DFT results

## baddeleyite (ZrO<sub>2</sub>), N–Ta defect pair (N<sub>O</sub>–Ta<sub>Zr</sub>), charge -1, spin 1/2, on the O site with 4 Zr at a mean 2.21 Å, about C1 symmetry, nucleus: Ta with 6 O at 2.06 to 2.26 Å and 1 N at 2.11 Å, part of the defect and with the most spin
HSE06 results
remark: transition-metal guests' couplings missed their lab check; the orbital term is left out, and may be large; the isotropic part lacks core polarization; in a test radical the isotropic part was over 25% off the all-electron value
A<sub>dip</sub>(¹⁸¹Ta) (A∥ = A<sub>iso</sub> + 2A_dip): 69.1 MHz